First-principles data

HSE06 gives Hf_Si-F_i in low quartz (O2Si) (net spin 1 μB at charge 0 and 0 μB at charge -1, in a metastable form at charge -1) a mass-weighted atomic displacement between the relaxed 0 and -1 charge states of 3.83 amu^½ Å and a maximum atomic displacement between charge states 0 and -1 of 0.27 angstrom. HISS gives Be_Ga-V_O in monoclinic Ga2O3 (on the Ga site with 4 O neighbours at a mean 1.84 Å and the O site with 3 Ga neighbours at a mean 1.91 Å, net spin 1 μB at charge 0 and 0 μB at charge -1, in a metastable form at charge -1) (remark: one charge is never the lowest (negative U)) a mass-weighted atomic displacement between the relaxed 0 and -1 charge states of 5.85 amu^½ Å and a maximum atomic displacement between charge states 0 and -1 of 0.52 angstrom.